{"formula": "gas-phase formation of ZrHF3 and SiH3SiH2F from ZrF4 and Si2H6 via ligand exchange", "xc": "transition-state theory with Eckart tunneling on CCSD(T)//ωB97X-D3(BJ)", "remark": "not checked against measurements; its basis overbinds saddles with such heavy atoms, so the barrier is probably too low", "log10 of the rate constant in cm³ molecule⁻¹ s⁻¹ (100 °C, high-pressure limit)": -27.4, "log10 of the rate constant in cm³ molecule⁻¹ s⁻¹ (200 °C, high-pressure limit)": -24.6, "log10 of the rate constant in cm³ molecule⁻¹ s⁻¹ (300 °C, high-pressure limit)": -22.7, "log10 of the rate constant in cm³ molecule⁻¹ s⁻¹ (400 °C, high-pressure limit)": -21.4}
{"formula": "an O vacancy in amorphous InGaZnO4 (cooled at 3 K/ps)", "case": "Fermi level at the conduction band minimum, against ½O2", "xc": "HISS", "remark": "a learned potential made the glass; not checked against measurements", "standard deviation over samples of the formation energy at the most stable site (charge +2) [eV]": 0.16, "standard deviation over samples of the formation energy at the most stable site (charge 0) [eV]": 0.22}